Computed values

Compound	Symmetry	Method	Result
Ni4Zn5	I4/mmm	r²SCAN	stiffness coefficient c$_{11}$ 275 GPa; stiffness coefficient c$_{12}$ 69.2 GPa; stiffness coefficient c$_{13}$ 131 GPa; stiffness coefficient c$_{33}$ 206 GPa; stiffness coefficient c$_{44}$ 84.3 GPa; stiffness coefficient c$_{66}$ 25.2 GPa
intermetallic MgZnAl$_3$	P2$_1$/m	r²SCAN	stiffness coefficient c$_{11}$ 91.4 GPa; stiffness coefficient c$_{12}$ 47.8 GPa; stiffness coefficient c$_{13}$ 52.3 GPa; stiffness coefficient c$_{22}$ 116 GPa; stiffness coefficient c$_{23}$ 55.1 GPa; stiffness coefficient c$_{33}$ 101 GPa
lead iron oxide (PbFeO$_4$)	P2/c	r2SCAN+U	stiffness coefficient c$_{11}$ 241 GPa; stiffness coefficient c$_{12}$ 113 GPa; stiffness coefficient c$_{13}$ 138 GPa; stiffness coefficient c$_{22}$ 212 GPa; stiffness coefficient c$_{23}$ 82.2 GPa; stiffness coefficient c$_{33}$ 242 GPa
bismuth magnesium sulfide (Bi$_2$MgS$_4$)	C2/m	r²SCAN	stiffness coefficient c$_{46}$ 0.9 GPa